Simulation summary

## wurtzite aluminium nitride (No. 186), N vacancy (VN), charge 0, spin 1/2, about Cs symmetry, nucleus: Al with 3 N at 1.89 to 1.93 Å, 3.12 Å from the atom with the most spin, mean of 3 alike
HSE06 hybrid DFT results
remark: the isotropic part lacks core polarization
principal ²⁷Al hyperfine value (smallest in size): 149 MHz
principal ²⁷Al hyperfine value (middle in size): 150 MHz
principal ²⁷Al hyperfine value (largest in size): 191 MHz